formula; space group; system; theory; remark; result
α-quartz silicon(IV) oxide; #154; complex formed by a Si vacancy and a P dopant on a Si site (V(Si)–P(Si)), spin state with total moment 2 μB for defect charge +1 and 1 μB for defect charge 0; HISS; "one vibration describes it poorly; such values missed their lab check"; "S (q = +1, from the q = 0 geometry) 43; effective phonon energy ħΩ in charge state +1, along the +1/0 configuration coordinate 54 meV; S (q = 0, from the q = +1 geometry) 70; effective phonon energy ħΩ in charge state 0, along the +1/0 configuration coordinate 65 meV; FWHM at 0 K of the luminescence from electron capture by a centre of charge +1 0.52 eV"
gas-phase abstraction W((CH3)3CN)2(N(CH3)2)2 + CH3 → W(CH3C(CH2)(CH3)N)((CH3)3CN)(N(CH3)2)2 + CH4; -; -; ωB97M-V//ωB97X-D3(BJ); -; "Eckart transmission coefficient for the highest-energy transition state at 100 °C 14; Eckart transmission coefficient for the highest-energy transition state at 200 °C 4.6; Eckart transmission coefficient for the highest-energy transition state at 300 °C 2.7; Eckart transmission coefficient for the highest-energy transition state at 400 °C 2.1"